Simulation summary

Task: estimate the r²SCAN result for Cd on Ga's site next to Te on P's site in zinc-blende GaP (F-43m) (charge 0, atom: Ga with 3 P at 2.33 to 2.34 Å and 1 Te at 2.60 Å, 2.6 Å from the defect).
Answer: ground-state Bader charge of Ga 0.76 e and Δq$_{Bader}$(Ga) relative to the pristine bulk -0.04 e